When the reaction SnCl2(g) + H* → SnHCl2* (insertion in a surface bond) at a surface Ge atom on hydrogen-covered germanium (111) surface (A = 1.25 nm² per surface cell) is calculated with HSE06-D3(BJ)//r2SCAN+rVV10 with a CCSD(T) cluster correction (remark: not checked against measurements), the binding energy before reaction (negative if bound) is -0.59 eV and the reaction energy relative to the separated reactants is -0.73 eV. We ran rev-vdW-DF2//r2SCAN+rVV10 on the reaction H2O(g) → OH* + H* (dissociative adsorption; OH goes to the Sn atom and H to the Ge atom) at the two atoms of one dimer (bare Ge and bare Sn) on otherwise H-covered Ge(001) with a (2×1) reconstruction (A = 2.56 nm² per surface cell) (remark: not checked against measurements) and found that its binding energy before reaction (negative if bound) is -0.50 eV and its reaction energy relative to the separated reactants is -0.64 eV. When the reaction SiH3(NiPr2) → SiH3* + NiPr2* (dissociative adsorption) on adsorbate-free (10$\bar{1}$0) surface of wurtzite-type ZnO (A = 1.34 nm² per surface cell) is calculated with RPBE//r2SCAN+rVV10 (remark: not checked against measurements), the binding energy before reaction (negative if bound) is 0.61 eV. When the etch step (*Ge)2(*GeH)Si(OH) + HBr(g) → (*Ge)(*GeH)SiBr(OH) + *GeH (HBr breaking the Si-Ge back bond) on Si$_{0.5}$Ge$_{0.5}$(100) surface with OH on the Si atom and H on the Ge atom of every dimer, on alternating sides of the dimer row (Si site with initial bond lengths Si-O 1.66 Å and Si-Ge 2.39, 2.39, 2.46 Å, breaking the 2.39 Å bond, 1.22 nm² cell) is calculated with r2SCAN+rVV10 (remark: not checked against measurements; one random arrangement of the alloy), the binding energy of the reactant to the surface (negative if bound) is -0.48 eV, the reaction energy from separated reactants to product is -0.26 eV and the ΔE$_{r}$ for the best of the sites examined (separated reactants to product) is -0.55 eV. When the etch step *ZrCl3 + *O + HCl(g) → *ZrCl3-Cl + *O-H (HCl splitting its H-Cl bond; once the site has reacted with 3 HCl) on clean m-ZrO$_{2}$ (001) surface (simulation cell of 1.07 nm²) is calculated with HSE06-D3(BJ)//r2SCAN+rVV10 (remark: not checked against measurements; the surface is metastable, as it has a lower form), the binding energy of the reactant to the surface (negative if bound) is -0.40 eV. We ran ωB97M-V//r2SCAN+rVV10 on the reaction Ga(CH3)3(g) → Ga(CH3)2* + CH3* (dissociative adsorption; Ga(CH3)2 goes to the As atom and CH3 to the Ga atom) at two bonded surface atoms (bare Ga and bare As) on clean GaAs(110) with its in-plane lattice constants changed by +3.0% (A = 1.44 nm² per surface cell) (remark: not checked against measurements) and found that its binding energy before reaction (negative if bound) is -0.95 eV and its reaction energy relative to the separated reactants is -1.53 eV. When the etch step (*O)2SiF2 + ClF3(g) → (*O)SiF3 + *OClF2 (ClF3 breaking the Si-O back bond) on α-quartz SiO2(0001) with 9.7 geminal silanols per nm² (1.44 nm² cell) is calculated with HSE06-D3(BJ)//r2SCAN+rVV10 with a CCSD(T) cluster correction (remark: not checked against measurements), the binding energy of the reactant to the surface (negative if bound) is -0.49 eV and the reaction energy from separated reactants to product is 0.59 eV. We ran HSE06-D3(BJ)//r2SCAN+rVV10 on the reaction N-H* + MnCp2 → N-Mn(C5H5)* + CpH (first ligand exchange) on β-Si3N4(0001) with 6.0 NH2 and 6.0 NH per nm² (1.50 nm² cell) (remark: not checked against measurements; a bond of the adsorbed molecule has already changed) and found that its binding energy before reaction (negative if bound) is -1.04 eV. When the etch step CCl4(g) → CCl3 (on 2 Ti) + Cl (on 1 Ti), where the CCl3 is held only through its Cl, with no bond from its C to the surface (CCl4 breaking its C-Cl bond) on bare TiO$_{2}$-terminated tetragonal SrTiO$_{3}$(001) (surface area of 1.21 nm² per cell) is calculated with HSE06-D3(BJ)//r2SCAN+rVV10 (remark: not checked against measurements), the initial-state adsorption energy E$_{ads}$ (negative values indicate binding) is -0.82 eV and the reaction energy of the same dissociation from separated reactants to the lowest-energy product found (bonding may differ from the equation) is -2.99 eV. We ran ωB97M-V//r2SCAN+rVV10 on the ligand transfer F* + HI → I* + HF, which hands I to a top Hf atom (originally bonded to 6 F) on amorphous form of HfF$_{4}$ (surface area of 1.39 nm² per cell) (remark: not checked against measurements; one site of one small amorphous model) and found that its initial-state adsorption energy E$_{ads}$ (negative values indicate binding) is -0.46 eV, its reaction energy from the separated reactants to the separated products is 0.30 eV, its E(adsorbed products) − E(separated reactants) is -0.16 eV and its product desorption energy is 0.46 eV. When the reaction O-H* + TaCl5 → O-TaCl4* + HCl (first ligand exchange) on amorphous HfO2 with 6.7 OH per nm² (1.19 nm² cell) is calculated with HSE06-D3(BJ)//r2SCAN+rVV10 (remark: not checked against measurements; one patch of a glass that a learned potential made; other bonds change too), the binding energy before reaction (negative if bound) is -2.63 eV. When the reaction O-H* + Zr(OMe)4 → O-Zr(OMe)3* + MeOH (first ligand exchange) on hydroxylated α-Al2O3(0001), with 15.3 bridging OH per nm² (1.37 nm² cell) is calculated with HSE06-D3(BJ)//r2SCAN+rVV10 (remark: not checked against measurements), the initial-state adsorption energy ΔE$_{ads}$ (negative if energetically favourable) is -2.03 eV, the reaction energy from separated reactants to separated products is -1.64 eV, the net energy change from isolated reactants to isolated products at the most favorable site examined is -1.71 eV, the energy change on going from infinitely separated reactants to surface-bound products, before any desorb is -2.33 eV and the desorption energy of the gas-phase product is 0.69 eV. We ran HSE06-D3(BJ)//r2SCAN+rVV10 with a ωB97M-V cluster correction on the reaction SiCl2(g) + CH3* → CH2(SiHCl2)* (insertion in a surface bond) at a surface Si atom on (11$\bar{2}$0) surface of 4H-SiC with H adsorbed on the remaining sites (a neighbouring C is H-terminated, 1.07 nm² supercell) (remark: not checked against measurements) and found that its initial-state adsorption energy ΔE$_{ads}$ (negative if energetically favourable) is -0.70 eV and its reaction energy relative to the separated reactants is -1.82 eV. When the reaction O-SnCl3* + H2O → O-SnCl2(OH)* + HCl (co-reactant's ligand exchange; following O-H* + SnCl4 → O-SnCl3* + HCl; the grafted Sn is bonded to one O and two OH of the surface) on hydroxylated β-Ga$_{2}$O$_{3}$(010) with 5.8 terminal and 5.8 bridging OH/nm² (A = 1.37 nm² per surface cell) is calculated with rev-vdW-DF2//r2SCAN+rVV10 (remark: not checked against measurements), the binding energy before reaction (negative if bound) is -0.70 eV, the reaction energy from separated reactants to separated products is 0.54 eV and the reaction energy for the lowest-energy site found, between separated reactants and separated products is 0.35 eV. We ran RPBE//r2SCAN+rVV10 on the etch step (*Si)SiF3 + HCl(g) → *SiH + SiClF3(g) (HCl breaking the last Si-Si back bond; once the site has reacted with 2 HF) on Si(110):H (1 H per top Si) (simulation cell of 1.25 nm²) (remark: not checked against measurements) and found that its binding energy of the reactant to the surface (negative if bound) is 0.02 eV. We ran HSE06-D3(BJ)//r2SCAN+rVV10 on the etch step (*NH)2(*O)SiF + HCl(g) → (*NH)2SiClF + *OH (HCl breaking the Si-O back bond) on a-Si$_{2}$N$_{2}$O slab carrying 1.7 NH$_{2}$, 3.4 OH and 3.4 NH per nm² of surface (starting coordination of the Si site: 1 F at 1.59 Å + 1 O at 1.64 Å + 2 N at 1.69, 1.71 Å, scissile bond 1.64 Å, A$_{cell}$ = 1.18 nm²) (remark: not checked against measurements; a proton is already shared or passed in the adsorbed state; one patch of a glass that a learned potential made; one site of one small amorphous model; the surface is metastable, as it has a lower form) and found that its binding energy of the reactant to the surface (negative if bound) is -0.91 eV. We ran RPBE//r2SCAN+rVV10 on the reaction N2H4(g) + Cl* → N2H3* + HCl(g) (exchange with a surface group; the molecule's H atom bonds to the surface group's Cl atom, and the rest of the molecule stays on the surface) at a surface Ga atom on otherwise unpassivated GaN(10$\bar{1}$0) surface (with an H-terminated N neighbour, 1.32 nm² supercell) (remark: not checked against measurements) and found that its binding energy before reaction (negative if bound) is -1.39 eV and its reaction energy from separated reactants to separated products is 0.70 eV. When the ligand transfer F* + HCl → Cl* + HF, which hands Cl to the added Ga atom (originally bonded to 6 F) on GaF$_{3}$(01$\bar{1}$2) with one added GaF$_{3}$ unit (surface area of 2.01 nm² per cell) is calculated with r2SCAN+rVV10 (remark: not checked against measurements), the initial-state adsorption energy E$_{ads}$ (negative values indicate binding) is -0.29 eV and the energy of reaction from isolated reactants to desorbed products, with the surface in its most stable structure found is -0.31 eV. When the ligand transfer F* + Si(CH3)4 → CH3* + SiF(CH3)3, which hands CH3 to the added Zr atom (originally bonded to 6 F) on β-ZrF4(100) with one added ZrF4 unit (1.54 nm² cell) is calculated with r2SCAN+rVV10 (remark: not checked against measurements), the initial-state adsorption energy E$_{ads}$ (negative values indicate binding) is -0.47 eV, the reaction energy from the separated reactants to the separated products is 0.75 eV, the E(adsorbed products) − E(separated reactants) is -0.14 eV and the product desorption energy is 0.89 eV. We ran r2SCAN+rVV10 on the ligand transfer F* + HCl → Cl* + HF, which hands Cl to a top Al atom (originally bonded to 5 F) on 5-fold site of α-AlF$_{3}$(01$\bar{1}$2) (surface area of 1.92 nm² per cell) (remark: not checked against measurements) and found that its initial-state adsorption energy E$_{ads}$ (negative values indicate binding) is -1.11 eV. When the reaction O-H* + SiH3(NiPr2) → O-SiH3* + HNiPr2 (first ligand exchange) on hydroxylated bixbyite Y2O3(111), with 3.1 bridging OH per nm² (1.94 nm² cell) is calculated with rev-vdW-DF2//r2SCAN+rVV10 (remark: not checked against measurements), the binding energy before reaction (negative if bound) is -1.05 eV, the reaction energy from separated reactants to separated products is 0.01 eV, the reaction energy for the lowest-energy site found, between separated reactants and separated products is -0.92 eV, the reaction energy excluding product desorption (separated reactants to adsorbed products) is -0.72 eV and the desorption energy of the gaseous product is 0.72 eV. We ran r2SCAN+rVV10 on the reaction Pt(MeCp)Me3 → Pt(MeCp)Me2* + Me* (dissociative adsorption) on bare Co(0001) (0.84 nm² cell) (remark: not checked against measurements) and found that its binding energy before reaction (negative if bound) is -0.93 eV and its reaction energy relative to the separated reactants is -2.05 eV. We ran r2SCAN+rVV10 on the etch step CH3F(g) → CH3 (on 3 Ni) + F (on 3 Ni) (CH3F breaking its C-F bond) on adsorbate-free Ni(111) (surface area of 0.83 nm² per cell) (remark: not checked against measurements) and found that its initial-state adsorption energy E$_{ads}$ (negative values indicate binding) is -0.34 eV and its reaction energy from the separated reactants to the product is -1.64 eV. When the reaction O-SnI3* + H2O → O-SnI2(OH)* + HI (co-reactant's ligand exchange; following O-H* + SnI4 → O-SnI3* + HI; the grafted Sn is bonded to one O and one OH of the surface) on hydroxylated (111) surface of bixbyite-type In$_{2}$O$_{3}$, bearing 3.4 bridging OH groups per square nanometre (A = 1.78 nm² per surface cell) is calculated with ωB97M-V//r2SCAN+rVV10 (remark: not checked against measurements), the binding energy before reaction (negative if bound) is -1.06 eV, the reaction energy from separated reactants to separated products is 0.78 eV, the reaction energy excluding product desorption (separated reactants to adsorbed products) is 0.30 eV and the desorption energy of the gaseous product is 0.48 eV.